Task: estimate the r2SCAN result for MnFeSi in Pnma.
Answer: largest atomic moment 3.14 μB, magnetisation 1.60 T, size of the spin polarisation at Fermi level 42 % and lead of parallel spins over the best other order 129 meV per magnetic atom

Task: estimate the PBEsol result for the (210) surface of VNiGe in Pnma (no spin).
Answer: work function 4.80 eV

Task: estimate the r2SCAN result for V3MnC2 in Pc.
Answer: energy of formation -0.42 eV per atom

Q: What does r2SCAN+U+rVV10 give for AuVCl6 in Cmcm?
A: The volume is 25.1 Å³ per atom.